Computed values

InAl3Sc2N6 (space group Cm, No. 8); PET-OMAD-S (machine-learned potential); E_f: -1.22 eV atom⁻¹
L21 SnFeRu2, (1 1 0) slab, thickness t = 8.7 Å; DFT (LDA); density of states within about 0.2 eV of the Fermi energy: 1.142 states/eV per atom; near-EF spin polarization: 16.35 %; largest atomic spin magnetic moment: 2.799 μB
WSTe (space group R3m, No. 160), 2D form, 2-layer slab; r2SCAN+D3(BJ)-ATM (remark: doubtful: the gap is so narrow that the bands may be crossed or inverted); calculated VBM–CBM gap: 0.06 eV
Pb2WMoO8 (space group C2), Ga substituting for Pb (site 1 of 2), 1 in 4; DFT-PBE; net spin magnetisation per cell: 1 μB; largest atomic spin magnetic moment: 0.409 μB
CsCl-type RuSc, (1 1 0) slab, thickness t = 13.6 Å; PET-MAD-S 1.6 (machine-learned potential); specific surface energy: 2.14 J/m2
Sn6AuCuZr10 (space group P-31m, No. 162); PET-OMat-S (machine-learned potential); E_f: -0.59 eV atom⁻¹
Ti4Si3Ge (space group Fmmm, No. 69), Zr substituting for Ti (ZrTi) (site 2 of 2), 1 in every 16 substituted; DFT-PBEsol; density of states within about 0.4 eV of the Fermi energy: 0.608 states/eV per atom
AlTi (space group C2/m, No. 12), (0 0 1) slab, thickness t = 17.3 Å; DFT-PBEsol; work function: 3.85 eV